{"compound": "Si3N4/Al0.25Ga0.75N system (polar Al0.25Ga0.75N orientations)", "system": "N atom (bonded to 1 N at 1.64 Å, 2 Si at 1.77 to 1.82 Å and 1 Ga at 2.06 Å; 2.7 Å from the defect's centre; 1.4 Å into the amorphous Si3N4 from the interface at the metal face (0001) of Al0.25Ga0.75N) at an N dangling bond (backed by two Si and one Ga) (charge +1; 1.3 Å into the amorphous Si3N4 from the interface at the metal face (0001) of Al0.25Ga0.75N) in a stack", "method": "HSE06 hybrid DFT", "remark": "one small model of the interface; includes a wider rearrangement of the stack", "q_N (IAO, ground state) [e]": -0.71}